NH2/NH-terminated β-Si3N4(0001) with 6.0 NH2 nm⁻² and 6.0 NH nm⁻², surface N atom (bonded to H and Si, and to Si of the adsorbate; accepting an H bond from N, donating an H bond to N; 0.1 Å above the adsorbate-free surface's top heavy atom) beside the adsorbed product of the step N-H* + SiH(NMe2)3 → N-Si(NMe2)3* + H2, coverage 0.67 per nm² | r²SCAN ΔSCF on r²SCAN+rVV10 geometries (remark: its lab check passed, but had no case like this; the product may have lower forms) | N 1s core-level binding energy (CLBE, from the surface's pre-adsorption vacuum level, aligned to one measured peak): 401.24 eV | binding energy offset of the nitrogen 1s photoemission peak from the substrate's own peak: 0.82 eV | N 1s CLS in the initial-state approximation, relative to the substrate peak: 0.47 eV | N 1s final-state shift vs. the substrate line: 0.35 eV
InP, In antisite on the P site, net spin 2 μB at charge +2 and 3 μB at charge +1 | HISS + one-dimensional multiphonon theory with HSE06 coupling (remark: the spin is unsure; from an extrapolated curve; other routes probably dominate; such values missed their lab check badly, and real capture can be far faster) | direct NMP electron capture cross section, 300 K, charge state +2: 7.5e-20 cm²
non-crystalline In–Ga–Zn oxide with [In]:[Ga]:[Zn] = 1:3:2, O atom (bonded to 1 Ga and 3 Zn; 3.68 Å from the defect) at interstitial H (charge -1; as a hydroxyl; nearest metals Zn at 2.3 Å, Zn at 2.4 Å, Ga at 2.6 Å, In at 2.6 Å and In at 3.0 Å) | r²SCAN (remark: such values missed their lab check; a learned potential made the glass; metals trap two of the electrons, and in HSE06 such forms are almost never as stable as charge +1) | ¹⁷O QCC (C_Q): -2.89 MHz | electric field gradient asymmetry parameter: 0.78
regular As-As bond with added 2 F near the interface of Al2O3 on As-terminated GaAs(001), 1.0 Å into the GaAs from interface 1, the upper As-terminated (001) face of GaAs against Al2O3 | HISS (remark: one site in one model; one charge is only metastable; the passivant doesn't stay bonded at the defect; the defect moves or rebonds away from this site; the same calculation in HSE06 missed its lab check) | 0/-2 CTL relative to the GaAs VBM: -0.56 eV | -1/-2 CTL relative to the GaAs VBM: -1.73 eV
a single Co adatom at a B step (with a triangular microfacet) of Mg(0001) | transition-state theory on RPBE with r²SCAN+rVV10's prefactor (remark: the same calculation in r2SCAN+rVV10 missed its lab check on barriers; the adatom is metastable, as it's lower once it enters or rearranges the surface) | step-edge diffusion hop rate per path along the lower side of the step at 25 °C: 1.4e+08 s⁻¹ | step-edge diffusion hop rate per path along the lower side of the step at 100 °C: 9.3e+08 s⁻¹ | step-edge diffusion hop rate per path along the lower side of the step at 250 °C: 8.1e+09 s⁻¹ | step-edge diffusion hop rate per path along the lower side of the step at 400 °C: 2.7e+10 s⁻¹
Ge(001)-(2×1)-H surface, reaction SnCl4(g) + H* → SnCl3* + HCl(g) (exchange with a surface group; the two bonds swap partners) at a surface Sn atom next to Ge, 2.56 nm² cell | r²SCAN+rVV10 | d(Sn–Sn) at the TS (bond formed): 3.13 Å | d(Cl–H) at the TS (bond formed): 1.82 Å | d(Sn–Cl) at the TS (bond cleaved): 2.72 Å | d(Sn–H) at the TS (bond cleaved): 2.01 Å | lower bound on the imaginary frequency of the transition state: 839 cm-1
single Al atom adsorbed on clean TiC(100), unreacted with the surface | r²SCAN+rVV10 (remark: this method missed its lab check) | single-atom adsorption strength relative to the gas-phase atom (higher = more strongly bound): 2.88 eV
subsurface interstitial P under the Mo/Si-terminated tetragonal MoSi2(110) surface, 1.9 P atoms/nm², most stable site 2.15 to 4.3 Å deep | rev-vdW-DF2 (remark: metastable, as a structure with a displaced host atom lies over 1 eV lower) | max. host atom displacement: 1.16 Å | energy cost of distorting the host lattice: 5.09 eV
aqueous Al-O scission with HF as the etching species (Al(OH)F(H2O)-OAl(OH)2(H2O) cluster for Al2O3), 3 further explicit waters, etchant at 1 mol/L, a path on which the metal first binds the new group | r²SCAN-D4/SMD//B3LYP-D4 (remark: this method missed its lab check; includes the metal's uptake of water; the metal may hold too few waters; forms with a further bridge, which can be much lower, were left out) | G_rel of the 1st TS (forming Al–F bond, 25 °C, zero at separated reactants): -13.6 kJ/mol
As-doped ZnTe (F-43m, 6.25% of Te sites substituted, 1.1×10²¹ cm⁻³), periodic array of neutral dopants, at the undoped r2SCAN+rVV10 lattice, no spin-orbit coupling | TASK on r²SCAN geometries (remark: not checked against measurements) | L-valley offset from the conduction band edge in the undoped material: 0.263 eV | doping shift ΔEL − ΔEc of the CB valley at L relative to the band edge: 0.041 eV
interstitial H near the Si(111)/Si3N4 interface, 0.3 Å into the Si from interface 1, bonded to 1 N at charge +1, bonded to 1 Si at charge -1, Fermi level at the VBM of Si, against H2 molecules | r²SCAN (remark: one site in one model; not checked against measurements) | formation energy of the defect with charge q = 0: 0.91 eV | formation energy of the defect with charge q = -1: 1.98 eV
the reaction SiH3CH3* → SiH2CH3* + H* on Si-terminated CoSi2(111) precovered with 6.3 CH2CHCH2 per nm², 1.12 nm² cell | r²SCAN+rVV10//rev-vdW-DF2 (remark: not checked against measurements; the surface itself rearranges; the layer rearranges into a higher form than its reference, and a lower one may exist; the search may have missed a lower arrangement of the layer) | reaction energy for separately adsorbed reactants and products: 0.53 eV
non-crystalline In–Ga–Zn oxide with [In]:[Ga]:[Zn] = 5:1:3, O atom (bonded to 2 In and 1 Zn at 1.96 to 2.09 Å), defect-free, quenched sample 6 | LAK on r²SCAN geometries (remark: such values missed their lab check; a learned potential made the glass) | ¹⁷O QCC (C_Q): 3.83 MHz
Nb_2 cluster on the clean distorted cubic TaN(100) surface, lowest form found, unreacted with the surface | RPBE (remark: the same calculation in r2SCAN+rVV10 missed its lab check; a soft, vacancy-free slab, unlike the real crystal) | energy per atom above the bulk-metal reference: 1.76 eV | binding energy per atom relative to free atoms (positive = bound): 4.63 eV
SiH4(ad) on a Ru(10-15) slab preloaded with 1.8 acac ligands per nm², 1.69 nm² cell, acac: acetylacetonate | rev-vdW-DF2 (remark: an adsorbed state may be short-lived; it may split as it lands) | q_ads (Bader): 0.10 e | change in surface work function after adsorption: 0.25 eV | highest harmonic vibrational frequency of the adsorbate: 2151 cm-1
amorphous indium gallium oxide with an atomic In:Ga ratio of 2:1, O atom (bonded to 2 In and 1 Ga; 3.18 Å from the defect) at interstitial H (charge +1; as a hydroxyl; nearest metals Ga at 2.3 Å, In at 2.4 Å, Ga at 2.6 Å, In at 3.0 Å and In at 3.4 Å) | r²SCAN (remark: not checked against measurements; a learned potential made the glass; without the cell's charged background, about 0.2 eV higher per unit of positive charge; with the core hole its sign may differ) | O 1s BE shift (initial state only) vs. mean O BE of the defect-free film: -0.03 eV | initial-state chemical shift of the O 1s XPS binding energy from the same atom's defect-free value: -0.07 eV
4H-SiC [P63mc], Sc on Si's site next to a vacancy of C, in its lowest form at each charge | DD-r²SCAN (remark: not checked against measurements) | P_min (q = +1, EF at VBM), lowest principal value of the elastic dipole tensor Pij (P > 0 for expansion): 0.5 eV | elastic dipole P_mid (intermediate eigenvalue, positive for outward expansion of the crystal), charge +1, EF = VBM: 8.1 eV | largest eigenvalue of the defect force-dipole tensor at charge +1, with the Fermi level at the valence band edge (positive when the defect expands the lattice): 13.8 eV
one Mg adatom at the triangular-microfaceted B step of the Ti(0001) surface | GGA-PBEsol (remark: the same calculation in r2SCAN+rVV10 missed its lab check on metal adatoms) | ΔE_ads at the bottom of the step, from the free atom (negative for exothermic adsorption): -2.284 eV
wurtzite InN [P63mc], vacancy on N's site, charge +1, no free-carrier scattering, averaged over directions | HSE06 (partly with r²SCAN force constants) + T-matrix and Boltzmann transport (remark: the same calculation in r2SCAN missed its lab check on dopants that give free carriers; the defect's scattering is probably a little low; a lower structure may have been missed; this charge state may not be the stable one) | n_defect for a 10% reduction in κL at 300 K: 2.3e+18 cm^-3 | n_defect for a 50% reduction in κL at 300 K: 3.6e+19 cm^-3
the aqueous cleavage of the Sn-O bond of Sn(OH)3-OGa(OH)2(H2O) (a cluster model of an oxide of In, Ga, Zn or Sn, such as IGZO or ITO) by oxalic acid, 3 further explicit waters, etchant at 1 mol/L, a path on which the metal first binds the new group | PBE0-D3(BJ)/SMD//B3LYP-D4 (remark: this method missed its lab check; no saddle was found, so a constrained structure stands in for it; includes the metal's uptake of water; the metal may hold too few waters; forms with a further bridge, which can be much lower, were left out) | ΔG(TS3, Sn–O cleavage) vs. separated reactants at 25 °C: -68.9 kJ/mol
α-cristobalite SiO2(101) with a single-silanol density of 4.9 nm⁻², band of the Si-O stretch of OH bonded to Si (mixed with the bend of OH bonded to Si; motion of the slab's own bonds; 5 modes per cell) at the reacting site before the step O-SiMe3* + SiCl4 → O-SiCl3* + SiMe3Cl (earlier: SiMe3(NMe2) binds at O-H and loses NMe2 as HNMe2), 1.6 nm² cell | r²SCAN+rVV10 | ⟨d⟩ of the stretching bonds: 1.629 Å | Cartesian interatomic force constant along the bond: 26.4 eV/Å² | portion of the band attributable to the stated motion: 52 %
β-Ga2O3, Fe-H pair (Fe_Ga–H_i), on the Ga site with 6 O neighbours at a mean 2.00 Å, net spin 4 μB at charge +2 and 5 μB at charge +1 | DD-r²SCAN (remark: the pair isn't bound at some charges) | mass-weighted structural difference ΔQ = (Σ mi ΔR_i²)^½ between charge states +2 and +1: 1.88 amu^½ Å | peak atomic displacement for the +2/+1 charge-state pair: 0.15 Å
non-crystalline In–Ga–Zn oxide with [In]:[Ga]:[Zn] = 4:1:1, Ga atom (bonded to 4 O; 2.87 Å from the defect) at interstitial H (charge -1; as a hydroxyl; nearest metals In at 2.6 Å, In at 2.7 Å, In at 2.7 Å, In at 2.7 Å and In at 2.7 Å) | r²SCAN (remark: such values missed their lab check; a learned potential made the glass; the structure isn't a minimum in HSE06; it may ionize in a larger cell; metals trap two of the electrons, and in HSE06 such forms are almost never as stable as charge +1) | ⁷¹Ga quadrupolar coupling constant C_Q: 8.9 MHz | electric field gradient asymmetry parameter: 0.88
gaseous Ru(CO)3(N2), name: tricarbonyl(dinitrogen)ruthenium | G0W0@ωB97X-D3(BJ)//ωB97X-D3(BJ) (remark: not checked against measurements) | binding energy of the occupied level numbered 13 from the HOMO, degenerate sets counted once: 34.6 eV | binding energy of the occupied level numbered 14 from the HOMO, degenerate sets counted once: 35.5 eV
a shorted capacitor of wurtzite Al0.67Sc0.33N (0001) between W(110) electrodes, 8 cation planes thick, ordered alloy with zigzag chains of the rarer cation, bcc W strained to fit the film, abrupt single-domain model, with 1/3 N removed for each outermost cation at its top interface, at the top electrode | PBEsol on r²SCAN+rVV10 geometries (remark: the same calculation in r2SCAN+rVV10 missed its lab check; includes any change in the interface's bonding) | n-type SBH difference between polarization states (away from minus toward the electrode): -0.15 eV
ordinary Ge-O bond near the interface of GeO2 with Ge(001), 1.4 Å into the amorphous GeO2 from interface 1, total charge 0, reaction: Ge-O + H2 → Ge-H + H-O | RPBE + transition-state theory with a kT/h prefactor (remark: one path at one site in one model; may include a change elsewhere in the stack; not checked against measurements) | log10 of the ZPE-corrected forward rate constant in s⁻¹ at 125 °C: -7.2 | log10 of the ZPE-corrected forward rate constant in s⁻¹ at 400 °C: 1.2 | zero-point-corrected log10 of the reverse reaction rate in s⁻¹ at 125 °C: -8.6 | zero-point-corrected log10 of the reverse reaction rate in s⁻¹ at 400 °C: 0.4
amorphous GeSe2, reaction Ge-Se + HF → Ge-F + H-Se of one molecule with one Ge-Se bond, at one 2.4 Å bond picked for a low product, with the attacked Ge bonded to 4 Se, and the leaving Se to 2 Ge at an angle of 79° to the bond, with the molecule beside it, before it reacts | r²SCAN+rVV10 (remark: a learned potential made the glass) | internuclear distance r between the attacked germanium and the leaving selenium: 2.42 Å | Ge(attacked)–F(molecule) distance: 3.50 Å | interatomic distance between the reacting molecule's F and the migrating H: 0.95 Å | distance d(Se–H) between the leaving and transferred atoms: 2.35 Å
shorted metal-ferroelectric-metal structure of Pca2_1 ZrO2(001) with W(110) as top and bottom electrodes, 8 cation planes thick, bcc W strained to fit the film, abrupt single-domain model, polarization counted from cubic fluorite, with 1/2 O added and 1/2 H added for each outermost cation at its top interface, polarized away from the top interface, at the interface that the polarization points away from | r²SCAN+rVV10 (remark: not checked against measurements) | d_int (last cation plane of the film to first plane of the electrode): 3.09 Å | buckling of the interfacial electrode plane: 0.23 Å | Q_Bader/A of the electrode's nearer half: 8.01 e/nm² | average Bader charge per H atom in the film's outermost H layer: -0.46 e | average Bader charge per O atom in the film's outermost O layer: -1.22 e | maximum vertical offset Δz of the film's H from its outermost cations (positive toward the electrode): 2.08 Å
Na adatom on freestanding 1H-MoS2 (monolayer, ε = 2% biaxial tension) with one S vacancy on each side, nearest to each other, where it lands | r²SCAN+rVV10 | shortest Na-S distance: 3.12 Å
2D α-In2Se3-like AlGaSeTe2 with the bottom-to-top atomic sequence Te-Al-Se-Ga-Te, relaxed from a polar start, fourfold metal below and sixfold above | GGA-PBEsol (remark: not checked against measurements; the polar form is unstable; another form is lower than the polar one) | valence-band maximum (VBM) vs. vacuum above the slab: -5.407 eV | E_CBM − E_vac (top side): -4.878 eV
α-AlF3(01-12) at its fivefold site, ligand transfer F* + AlCl(CH3)2 → Cl* + AlF(CH3)2, which hands Cl to a top Al atom (originally bonded to 5 F; already with 1 Cl in place of as many F), 1.92 nm² cell | RPBE//r²SCAN+rVV10 (remark: not checked against measurements; other bonds change too; the ligand ends on another atom) | ΔE_reaction, most strongly bound state found to noninteracting products: 1.57 eV
wurtzite GaN [P63mc], Ca on Ga's site next to Sn on Ga's site, charge +1, spin 1/2, about C1 symmetry, nucleus: Ga with 4 N at 1.93 to 1.95 Å, 4.65 Å from the atom with the most spin | DD-PBE0 on HSE06 geometries (remark: the isotropic part lacks core polarization) | ⁶⁹Ga isotropic hyperfine coupling: -10.9 MHz | axial hyperfine coupling constant b of ⁶⁹Ga (with A∥ = a + 2b): 3.44 MHz